DFT results

We ran RPBE on r2SCAN geometries on Si on W's site in amorphous W50Si20N30 (mean over sites) (remark: not checked against measurements; a learned potential made the glass; some hops don't start from their lowest state; sites were chosen for an easy hop of the host's atom) and found that its vacancy exchange barrier with a neighboring W vacancy is 0.62 eV.

When substitutional tin on an tungsten site in a-Ru₄₆W₂₈N₂₆ (avg. over sites) is calculated with RPBE on r2SCAN geometries (remark: not checked against measurements; a learned potential made the glass; only 2 sites gave a value; sites were chosen for an easy hop of the host's atom), the vacancy exchange barrier with a neighboring W vacancy is 1.72 eV.

We ran RPBE on r2SCAN geometries on substitutional boron on an tungsten site in a-W₃₆Si₁₄N₅₀ (avg. over sites) (remark: not checked against measurements; a learned potential made the glass; some hops don't start from their lowest state; sites were chosen for an easy hop of the host's atom) and found that its vacancy exchange barrier with a neighboring W vacancy is 1.27 eV.

We ran RPBE on r2SCAN geometries on substitutional lithium on an tungsten site in a-W₅₀Si₂₀N₃₀ (avg. over sites) (remark: not checked against measurements; a learned potential made the glass; other atoms move most in some hops; some hops end in hardly any well; only 2 sites gave a value; sites were chosen for an easy hop of the host's atom) and found that its vacancy exchange barrier with a neighboring W vacancy is 0.43 eV.